Q: What does B3LYP-D4/C-PCM with no outer waters give for the aqueous species Cr(C₆H₄O₂)(H₂O)₄⁺ (octahedral, quartet, ligand bound by 2 phenolic O; ligand, in any protonation state: catecholate)?
A: The O-H bond length of the most positive H is 0.972 Å, the zero-point energy is 492.1 kJ/mol and the coordination number of Cr is 6.